First-principles data

crystal, space group, theory, result
Ti2IrGa, "F-43m, #216", r2SCAN, average atomic basin volume of titanium from Bader analysis 10.6 Å³; average atomic basin volume of iridium from Bader analysis 24.2 Å³; average atomic basin volume of gallium from Bader analysis 14.3 Å³
AuInSn, "P-1, #2", r2SCAN, reflectance at a wavelength of 450 nm 73 %; reflectance at a wavelength of 550 nm 72 %; reflectance at a wavelength of 633 nm 72 %; reflectance at a wavelength of 650 nm 72 %
Y5HfIr6, "Cmmm, #65", r2SCAN, σ_abs/V for a small spherical nanoparticle in water at λ = 400–700 nm 22 μm²/μm³; σ_abs/V for a small spherical nanoparticle in water at λ = 700–1350 nm 4.8 μm²/μm³
LiSrMgAu2, "I-4m2, #119", r2SCAN, density of states at the Fermi energy 0.41 per eV per atom